Experimentally, GeTe (R3m) has an optical gap of 0.8 eV (crystalline, approximate absorption edge, probably Burstein-shifted above the true gap). Within DFT-HSE06, GeTe (Pnma) is found to have a calculated band gap of 0.54 eV.
Within DFT-HSE06, NaInSe2 (Fd-3m) is found to have a calculated band gap of 1.94 eV.